DFT results

[r2SCAN+rVV10] slab model of the orthorhombic Pca21 HfO2 (101) surface (free-standing, 8 cation layers), polar axis c, with 2 × (F⁻ added on the positive face and O replaced by F on the negative face) per 36 Å² cell (remark: not checked against measurements; it may have no barrier to the lower form; only metastable): average bond length of F bonded to 1 cation at the positive polar face = 1.91 Å, mean Bader charge of F bound to 1 cation(s) at the polarization's positive face = -0.70 e
[r2SCAN+rVV10] a free-standing (100) film of 6 cation layers cut from rutile (P42/mnm) GeO2, 2×2 cell, with 3 HF taken up on each face per 51 Å² cell (remark: not checked against measurements; sensitive to the arrangement of H): mean bond length of F bound to 1 cation (at the face with the lower vacuum level) = 1.78 Å, mean Bader charge of F bound to 1 cation (at the face with the lower vacuum level) = -0.74 e, average metal–oxygen bond distance for O bonded to 2 cations on the side with the lower vacuum level = 1.79 Å, mean Bader (AIM) charge per O atom bonded to 2 cations at the face whose vacuum level lies lower = -1.17 e, average metal–oxygen bond distance for O bonded to 3 cations on the side with the lower vacuum level = 1.89 Å, mean Bader (AIM) charge per O atom bonded to 3 cations at the face whose vacuum level lies lower = -1.29 e